Crystal	Symmetry	System	Functional	Remark	Result
vanadium aluminum carbide (V2AlC)	#194	diffusion of interstitial Be	DFT (r2SCAN)	-	local magnetic moment on Be in the transition state 0 μB; relaxation volume at the saddle point 9.1 Å^3; closest Be-Al contact in the saddle-point configuration 2.08 Å; closest Be-V contact in the saddle-point configuration 2.38 Å
excess Be atom in non-crystalline TiN	-	relaxed from the largest voids, mean over sites	DFT (r2SCAN)	a learned potential made the glass	Be magnetic moment at the energy minimum 0 μB; dNN of Be at its relaxed site 1.64 Å
titanium (Ti)	#194	Be substitutional	DFT (r2SCAN)	-	magnetic moment on the Be atom 0 μB; closest Be-Ti contact 2.79 Å